Simulation summary

formula; space group; functional; remark; largest atomic magnetic moment [μB]; μ_0M [T]; spin polarization ratio at the Fermi energy (absolute value) [%]; E(lowest non-FM order) − E(FM) [meV per magnetic atom]
Co3 Ni2 Re1; No. 189; DFT (r2SCAN); -; 1.87; 1.04; 46; 9
N5 Ta2 Ti1; No. 63; DFT (r2SCAN); the magnetic order is undecided; 0.13; 0.07; 36; 1